Computed values

We ran HSE06-D3(BJ)//r2SCAN+rVV10 on the etch step (*O)SiF3 + ClF3(g) → *OClF2 + SiF4(g) (ClF3 breaking the last Si-O back bond; once the site has reacted with 1 HF) on amorphous SiO2 with 4.1 × 10¹⁴ F atoms/cm² (at the Si that starts bonded to F at 1.56, F at 1.57, F at 1.57 and O at 1.61 Å, whose 1.61 Å bond breaks, 1.45 nm² cell) (remark: not checked against measurements; one patch of a glass that a learned potential made; one site of one small amorphous model; the surface is metastable, as it has a lower form) and found that its pre-reaction adsorption energy (negative = favorable) is -0.16 eV and its reaction energy from separated reactants to separated products at the most favorable site found is -0.55 eV.

We ran r2SCAN+rVV10 on r2SCAN geometries on one impact of a neutral 15 eV Ar atom on bare W(110) slab (incident along the normal, on a line that passes 0.87 Å from W at the top and 0.84 Å from W 2.1 Å below the top, slab at 0 K, at the moment of the greatest force on the projectile) (remark: not checked against measurements; one trajectory, not a mean) and found that its potential energy relative to the slab at rest and the projectile at infinity is 10.66 eV.

We ran rev-vdW-DF2 on the surface reaction chain-C6(ads) → 2 CCC(ads) on the Si-terminated (111) surface of CoSi2 (chain-C6: a chain of bare carbon atoms) (remark: not checked against measurements; the surface itself rearranges) and found that its ΔE_r (each adsorbed species calculated separately) is 1.22 eV.

When flake-C13 adsorbed on Mo(110) (flake-C13: three fused rings of six bare carbon atoms, around one that they share) is calculated with rev-vdW-DF2, the nearest-neighbour C_ads–Mo_surf distance is 2.15 Å and the max. C-C bond length (adsorbate) is 1.50 Å.